DFT results

As measured, Si3N4 (P31c) has a = 7.752, c = 5.62 Å (α, wool, X-ray diffraction) and a density of 3.18 g/cm³ (α, x-ray diffraction). When α-silicon nitride is calculated with r2SCAN, the a is 7.752 Å, the c is 5.619 Å, the mass per unit volume is 3.186 g cm⁻³, the average nearest-neighbor distance ⟨dNN⟩ is 1.727 Å, the shortest N–X distance (X in the first shell) is 1.720 Å and the maximum distance from N to its first-shell neighbors is 1.749 Å.
When GePtY2 (Amm2) is calculated with r2SCAN, the volume is 22.7 Å3/atom.
We ran BEEF-vdW on Sc6As2PSe3 (C2/m) and found that its E_f is -1.51 eV atom⁻¹.
In experiments on BaZrO3 (cubic perovskite, Pm-3m), the smallest direct gap is 5.3 eV (Γ-Γ). When barium zirconate (BaZrO3) (I4/mcm) is calculated with HSE06, the calculated direct gap Eg,dir is 4.730 eV.
We ran optB86b-vdW on Cl2Fe2OS2Sr2 (I4/mmm) and found that its net spin moment is 0.89 Bohr magnetons per atom.
We ran HSE06 on RhTi3 (Pm-3n) and found that its volume is 15.5 Å3/atom.
When F6HfMg (C2/m) is calculated with rev-vdW-DF2, the E_f is -3.78 eV atom⁻¹.
When C2Cs2MgO6 (R-3m) is calculated with vdW-DF3-opt2, the orientationally averaged effective hole mass (harmonic average) is 1.937 m_0.
We ran HSE06 on ReRh2 (Cmcm) (pressurized to 7.5 GPa) and found that its density of electronic states g(E) within roughly 0.2 eV on either side of the Fermi level is 0.439 states/eV per atom.
When CuAl (P6/mmm) is calculated with PBEsol (remark: without LO-TO splitting), the highest-frequency Γ mode without LO–TO splitting is 358 1/cm.
When CoNb2 (I4/mcm) (-3% biaxial strain parallel to (110)) is calculated with r²SCAN+rVV10, the volume is 14.9 Å3/atom.
When RhPd3Zn4 (P4/mmm) is calculated with HSEsol, the lowest Γ-point phonon frequency excluding acoustic modes (imaginary reported as negative) is 90.23 1/cm.
We ran r²SCAN+SOC on ordered ZnSn0.5Si0.5As2 (I-42m) (pressurized to 1 GPa) and found that its volume is 22.9 Å3/atom.
We ran HISS on thortveitite-type cobalt pyroarsenate (pressurized to 5 GPa) and found that its maximum spin magnetic moment on a single atom is 2.727 Bohr magnetons.
When Mo2PSi (P4mm) is calculated with PBEsol, the ρ0λ averaged over transport directions is 12.55 10⁻¹⁶ Ω m², the basal-plane ρλ is 12.46 10⁻¹⁶ Ω m², the c-axis resistivity–mean free path product is 12.72 10⁻¹⁶ Ω m², the ν (Hill average) is 0.227, the polycrystalline longitudinal sound velocity is 7.552 km s⁻¹ and the polycrystalline transverse sound velocity is 4.489 km s⁻¹.
We ran AM05 on Nb3CrMo4 (P4/mmm) (on the lattice of Nb3TiMo4) and found that its density of electronic states g(E) within roughly 0.2 eV on either side of the Fermi level is 0.592 states/eV per atom.
When AgMg4Rh (P4/mmm) (pressurized to 1.5 GPa) is calculated with LAK, the density of electronic states g(E) within roughly 0.2 eV on either side of the Fermi level is 0.267 states/eV per atom.
We ran HISS on Rh2PtCuAl4 (R-3m) and found that its second-order elastic constant C33 is 353.3 GPa, its second-order elastic constant C44 is 64.88 GPa, its ν (Hill average) is 0.320, its polycrystalline longitudinal sound velocity is 5.834 km s⁻¹, its polycrystalline transverse sound velocity is 3.001 km s⁻¹ and its Debye temperature ΘD from the average sound velocity is 422.6 K.
We ran OFR2 on ZrCu2Ga2 (I4/mmm) and found that its E_f is -0.34 eV atom⁻¹.
When LiNbO2 (P63/mmc) (-1% biaxial strain in the (10-10) plane) is calculated with HISS, the lowest Γ-point phonon frequency excluding acoustic modes (imaginary reported as negative) is 74.44 1/cm.
When Li2CdSnTe3Se (Cm) is calculated with PBEsol, the E_f is -0.57 eV atom⁻¹.
We ran r2SCAN on AsB2In2N3 (Pmm2) and found that its mass per unit volume is 5.625 g cm⁻³, its average nearest-neighbor distance ⟨dNN⟩ is 1.816 Å, its a is 2.740 Å, its lattice parameter b is 3.066 Å, its c is 12.94 Å and its mean distance between the B site and its first-shell neighbors is 1.627 Å.
When H2Sc2SeTe (P-6m2) is calculated with r2SCAN, the orientationally averaged effective hole mass (harmonic average) is 0.147 m_0.
When NbRu6Ti (P4/mmm) is calculated with PET-OMAD-S (machine-learned potential) (remark: without LO-TO splitting), the highest-frequency Γ mode without LO–TO splitting is 246 1/cm.
When Cl6Cs2LiTl (Fm-3m) (+1.5% biaxial strain parallel to (001)) is calculated with r²SCAN+D3(BJ)-ATM, the lowest Γ-point phonon frequency excluding acoustic modes (imaginary reported as negative) is 43.69 1/cm, the average electronic part of the relative permittivity is 3.192 and the directionally averaged long-wavelength refractive index is 1.787.
When AgTiZn (P-6m2) is calculated with r²SCAN-L, the volume is 16.1 Å3/atom.
We ran PBEsol on ordered Hg0.25Zn0.75Se0.5Te0.5 (R3m) and found that its bulk modulus is 52 GPa.
We ran HSE06 on Co2Ge2Sr (Fmmm) and found that its calculated bandgap energy is 0.00 eV.
In experiments on TiO2 (TiO2 (B), C2/m), the band gap is 3.0 eV (n-type). When TiO2(B) (C2/m) (+1.5% uniaxial strain along [001], other dimensions held) is calculated with HISS, the calculated bandgap energy is 5.08 eV.
We ran r2SCAN on AlCTa2 MAX phase (biaxially strained by +2.4% in the (10-10) plane, cell otherwise fixed) and found that its lowest Γ-point phonon frequency excluding acoustic modes (imaginary reported as negative) is 58.86 1/cm.
We ran rigid-ion Morse (force field) on ordered Mg0.75Zn0.25O (C2/m) (biaxially strained by +1.5% in the (100) plane, cell otherwise fixed) and found that its E(ε) − E(0) is 5.281 meV/atom and its average of the two in-plane principal stresses (tension taken as positive) is 5.796 GPa.
When SrCaBi3 (C2/c) is calculated with MACE-MPA-0 (machine-learned potential), the volume is 35.4 Å3/atom.